DFT results

HSE run on monoclinic Cd2BeTe3 (Cc, no. 9) finished: formation enthalpy = -0.53 eV per atom
r²SCAN run on cubic IrNaK2H6 (Fm-3m, no. 225) finished: formation enthalpy = -0.46 eV per atom
HSE run on tetragonal Ru4NbWTi2 (P4/mmm, no. 123) finished: formation enthalpy = -0.46 eV per atom
GGA-PBEsol run on tetragonal Ag3AlTi4 (I4/mmm, no. 139) finished: formation enthalpy = -0.07 eV per atom
DFT-LDA run on trigonal MoTiN (P31m, no. 157) (remark: doubtful: it includes the strain energy of another functional's geometry) finished: formation enthalpy = -1.23 eV per atom
PET-OMAD-S (machine-learned potential) run on rhombohedral Pb3Ge4 (R-3m, no. 166) finished: formation enthalpy = 0.23 eV per atom
DFT-LDA run on tetragonal CaRbH2F (P4/mmm, no. 123) finished: formation enthalpy = -1.58 eV per atom
r²SCAN run on Al2P (P-3m1) finished: formation enthalpy = 0.16 eV per atom
optB86b-vdW run on tetragonal In2RhPt (P4/mmm, no. 123) (remark: doubtful: it includes the strain energy of another functional's geometry) finished: formation enthalpy = -0.38 eV per atom
GGA-PBEsol run on tetragonal NbCsRb2Se4 (I-42m, no. 121) finished: formation enthalpy = -1.00 eV per atom
PBEsol+D3(BJ) run on CaTlO6Cl (P312) (remark: doubtful: it includes the strain energy of another functional's geometry) finished: formation enthalpy = -0.62 eV per atom
r²SCAN run on orthorhombic ordered W0.5Mo0.5Co (Cmmm, no. 65) finished: formation enthalpy = 0.18 eV per atom
optPBE-vdW run on orthorhombic Pd2NiW3Ti6 (Immm, no. 71) (remark: doubtful: it includes the strain energy of another functional's geometry) finished: formation enthalpy = -0.25 eV per atom
DFT-LDA run on orthorhombic GaSc2Y3N6 (Cmmm, no. 65) (remark: doubtful: it includes the strain energy of another functional's geometry) finished: formation enthalpy = -1.71 eV per atom
r²SCAN run on rhombohedral Ge2RuNbO6 (R3, no. 146) (remark: doubtful: it includes the strain energy of another functional's geometry) finished: formation enthalpy = -1.71 eV per atom
r²SCAN run on trigonal MgHg5Se2Te4 (P3m1, no. 156) finished: formation enthalpy = -0.35 eV per atom
OFR2 run on tetragonal Pt2Mn3 (P4/mmm, no. 123) (remark: not the ground state; doubtful: it includes the strain energy of another functional's geometry) finished: formation enthalpy = -0.28 eV per atom
DFT-LDA run on trigonal AuAgTe2 (P3m1, no. 156) finished: formation enthalpy = 0.11 eV per atom
r²SCAN run on tetragonal AgRhMg4 (P4/mmm, no. 123) finished: formation enthalpy = -0.29 eV per atom
TM run on rhombohedral CaAg4Sb2 (R-3m, no. 166) finished: formation enthalpy = -0.30 eV per atom
r²SCAN run on monoclinic ordered Mg0.5Cd0.5Te (Pm, no. 6) finished: formation enthalpy = -0.75 eV per atom
rev-vdW-DF2 run on rhombohedral Ca3Sr3GeS8 (R-3m, no. 166) finished: formation enthalpy = -1.90 eV per atom
r²SCAN run on orthorhombic Au3AgLa (Imm2, no. 44) finished: formation enthalpy = -0.55 eV per atom
PET-OMat-S (machine-learned potential) run on hexagonal ZnRbP (P-6m2, no. 187) finished: formation enthalpy = -0.42 eV per atom